- SC16 GaAs in Pa3̄: HSE06 calculated band gap Eg 0.0 eV; vs measured: GaAs (cubic, F-43m): band gap 1.42 eV (direct)
- HfSn₅O₆ in P6̄: LAK (remark: doubtful: it includes the strain energy of another functional's geometry) formation enthalpy -1.5 eV atom⁻¹
- ordered AlSe₀.₅S₀.₅, 2D sheet, in-plane εxx = εyy = +2%: HSE06@PBE calculated band gap Eg 2.7 eV
- KTlI2 in P-3m1: PET-MAD-S 1.6 (machine-learned potential) c44 10.72 GPa, Poisson's ratio from the Hill-averaged bulk and shear moduli 0.311, polycrystalline longitudinal elastic wave velocity vl 2.108 km/s, speed of sound (shear waves, polycrystal) 1.105 km/s, Debye temperature derived from elastic moduli 104.0 K
- Ni₃Sn₄ in C2/m, ε_biax = +1.5% in the (001) plane, all other strains zero: PBE electronic DOS in a window of about ±0.2 eV centered on the Fermi energy 0.468 states/eV per atom, energy relative to the unstrained structure 5.312 meV per atom, avg. in-plane stress (+ = tension) 3.065 GPa
- YSc₄AlN₆ in C2: HSE06 calculated direct gap Eg,dir 2.205 eV
- ordered ZnS₀.₅Se₀.₅ in P4̄m2: PBE average volume per atom 22 A^3/atom
- VPBr, 2D sheet, in-plane εxx = εyy = +1%: PBEsol (remark: doubtful) net magnetization 0.1 μB/atom
- W₂Rh₂C in R3̄m, (0001) plane strained biaxially by -1.5%: PBEsol εzz (z normal to the (0001) plane) 1.179 %
- SiO2 in P6222, +1% biaxial strain in the (10-10) plane: non-SCC DFTB (tight binding) energy relative to the unstrained structure 1.757 meV per atom, avg. in-plane stress (+ = tension) 2.158 GPa
- NiAs-type MoN in P63/mmc, +1.5% biaxial strain in the (0001) plane: RPBE electronic DOS in a window of about ±0.2 eV centered on the Fermi energy 0.474 states/eV per atom, average electron speed at the Fermi level 6.883 10⁵ m/s
- RuAs₂ in Pnnm, at the lattice parameters of RuP₂: AM05 (remark: doubtful: the gap is so narrow that the bands may be inverted) harmonic average of the effective mass of holes over crystal directions 0.251 m_0
- NaLiV4O8 in F-43m: PBE electronic DOS in a window of about ±0.4 eV centered on the Fermi energy 0.598 states/eV per atom, degree of spin polarisation around EF 81.53 %, maximum site-projected spin moment 1.370 μB
- Hf4PtS8TeSe, sheet, +2.25% biaxial strain in its plane: r2SCAN calculated band gap Eg 0.5 eV
- Ag3CdNiSe4 in P-43m, no spin: RPBE (remark: doubtful) energy with respect to the ferromagnetically initialized state 79.87 meV per Ni atom
- Ti₂Sn₂ReSe₁₀, 2D sheet: revPBE (remark: doubtful) workfunction 5.3 eV
- Rb4NiV2O6 in C2/m: PBE+U maximum site-projected spin moment 1.760 μB
- MgSiO₃ in Cm: PBEsol Hill-averaged shear modulus GH 38.27 GPa, Hill Young's modulus EH 99.58 GPa, Poisson's ratio from the Hill-averaged bulk and shear moduli 0.301, polycrystalline longitudinal elastic wave velocity vl 6.322 km/s, speed of sound (shear waves, polycrystal) 3.372 km/s; vs measured: MgSiO3 (enstatite, Pbca): Poisson's ratio 0.22; MgSiO3 (perovskite (GdFeO3 type), Pnma): shear modulus 184.2 GPa (Hill average); MgSiO3 (perovskite, Pnma): longitudinal speed of sound 10.7 km/s (300 K), transverse speed of sound 6.69 km/s (298 K, isotropic average); MgSiO3 (phase not stated): Young's modulus 90 GPa (ceramic)
- SbGaAlN₃ in Cc: SevenNet-0+D3(BJ) (machine-learned potential) bulk modulus B 127 GPa
- ordered Cd₀.₅Zn₀.₅S₀.₅Se₀.₅ in P3m1, (0001) plane strained biaxially by -2.25%: LDA εzz (z normal to the (0001) plane) 1.624 %
- CsCrCl₃ in P6₃/mmc, at the lattice parameters of CsCuCl₃: PBEsol electronic DOS in a window of about ±0.2 eV centered on the Fermi energy 0.504 states/eV per atom, degree of spin polarisation around EF 94.91 %, maximum site-projected spin moment 3.372 μB; vs measured: unstrained CsCrCl3 (phase not stated): ordered moment 3.2 μB (for Cr, neutron diffraction)
- MgCu3O4 in P-43m, at 16 GPa: PBE unit cell dimension a 4.411 Å, mass density 5.399 g/cm³, ⟨dNN⟩ 1.909 Å, shortest O–neighbor distance in the first coordination shell 1.908 Å, longest center-to-vertex distance in the O coordination polyhedron 1.916 Å, (V − V0)/V0 -9.511 %
- TiO₂ in P4₂/mnm, at the lattice parameters of GeO₂: HSE06 calculated direct gap Eg,dir 3.418 eV; vs measured: unstrained TiO2 (rutile, P42/mnm): smallest direct gap 3.2 eV
- HfTa₂Nb₂Ge₅ in R3m: PBE electronic DOS in a window of about ±0.2 eV centered on the Fermi energy 0.524 states/eV per atom